{"compound": "Rb2KMnF6", "space_group": "I4/m", "method": "r2SCAN+U", "saturation magnetization [T]": 0.27}
{"compound": "Mo₃CrB₄", "space_group": "Amm2", "method": "r²SCAN", "saturation magnetization [T]": 0.26, "DOS spin polarization at EF [%]": 8}
{"compound": "CoNiPd", "space_group": "C2/m", "method": "r²SCAN", "saturation magnetization [T]": 0.97, "DOS spin polarization at EF [%]": -65}
{"compound": "ZrMnCoSi₂", "space_group": "I4̄m2", "method": "r²SCAN", "saturation magnetization [T]": 0.73, "DOS spin polarization at EF [%]": 24}
{"compound": "NiPt2", "space_group": "I4/mmm", "method": "r²SCAN", "saturation magnetization [T]": 0.47, "DOS spin polarization at EF [%]": -50}
{"compound": "Sr₅Ga₂Sn", "space_group": "I4/mcm", "method": "r²SCAN", "saturation magnetization [T]": 0.053, "DOS spin polarization at EF [%]": 63}
{"compound": "Fr2NaRuF6", "space_group": "Fm-3m", "method": "r²SCAN", "saturation magnetization [T]": 0.066}
{"compound": "KCe(SO4)2", "space_group": "P-1", "method": "r2SCAN+U", "saturation magnetization [T]": 0.073}
{"compound": "Rb₆SnF₁₂", "space_group": "R3̄", "method": "r²SCAN", "saturation magnetization [T]": 0.056, "DOS spin polarization at EF [%]": -100}
{"compound": "BaSr₁₅", "space_group": "P4/mmm", "method": "r²SCAN", "saturation magnetization [T]": 0.037, "DOS spin polarization at EF [%]": -8}
{"compound": "Cr2Mn3C2", "space_group": "C2/c", "method": "r²SCAN", "saturation magnetization [T]": 0.50, "DOS spin polarization at EF [%]": -7}
{"compound": "V₅Se₈", "space_group": "C2/m", "method": "r²SCAN", "saturation magnetization [T]": 0.40, "DOS spin polarization at EF [%]": 100}